| crystal | case | functional | remark | ΔE_ads for the molecularly adsorbed state (negative = stable) [eV] |
|---|---|---|---|---|
| amorphous Al2O3 with 7.2 OH per nm² | Mo(CO)6 adsorbed on a full inhibitor layer of butanoic acid (bound by nPrCOOH + OH* → C4H7O2* + H2O; 4.5 per nm²), 1.11 nm² cell | ωB97M-V//r2SCAN+rVV10 | not checked against measurements; one patch of a glass that a learned potential made; the slab has a lower form | -0.54 |
| a-Si3N4 surface bearing 4.3 NH2 groups and 4.3 NH groups per nm² | RuO4 adsorbed on a full inhibitor layer of butanoic acid (bound by nPrCOOH + NH2* → C4H7O2* + NH3; 4.3 per nm²), less one molecule per cell,, 1.16 nm² surface unit cell | optB88-vdW//r2SCAN+rVV10 | not checked against measurements; one patch of a glass that a learned potential made; the slab has a lower form | -0.55 |
| methylated amorphous SiO2 (a model of SiOCH), with 2.8 Si-CH3 and 1.4 OH per nm² | HfCl4 adsorbed on a full inhibitor layer of acetic acid (bound by AcOH + OH* → C2H3O2* + H2O; 0.7 per nm²), 1.45 nm² cell | rev-vdW-DF2//r2SCAN+rVV10 | not checked against measurements; one patch of a glass that a learned potential made; the slab may have a lower form | -0.88 |
| pristine W(110) | Mo(CO)6 adsorbed, 1.13 nm² surface unit cell | r2SCAN+rVV10 | the adsorbed molecule has a nearly broken bond | -5.52 |
| pristine Ru(0001) | trihydrido(trimethylamine)aluminium adsorbed on a full inhibitor layer of aniline (bound by aniline → C6H6N* + ½ H2; 1.9 per nm²), less one molecule per cell,, 1.57 nm² surface unit cell | rev-vdW-DF2//r2SCAN+rVV10 | not checked against measurements | -3.73 |
| amorphous HfO2 with 6.7 OH per nm² | (cyclopentadienyl)tris(dimethylamido)hafnium adsorbed on a full inhibitor layer of ethanol (bound by EtOH + OH* → C2H5O* + H2O; 5.9 per nm²), less one molecule per cell,, 1.19 nm² cell | ωB97M-V//r2SCAN+rVV10 | not checked against measurements; one patch of a glass that a learned potential made | -1.08 |
| pristine Cu(111) | pentakis(dimethylamido)tantalum adsorbed on a full inhibitor layer of butanethiol (bound by BuSH → C4H9S* + ½ H2; 6.1 per nm²), less one molecule per cell,, 1.48 nm² surface unit cell | rev-vdW-DF2//r2SCAN+rVV10 | not checked against measurements | -0.49 |
| bare TiN(100) | bis(ethylcyclopentadienyl)ruthenium adsorbed on a full inhibitor layer of ethanol (bound by EtOH → C2H5O* + ½ H2; 6.7 per nm²), 1.78 nm² cell | rev-vdW-DF2//r2SCAN+rVV10 | not checked against measurements | -0.55 |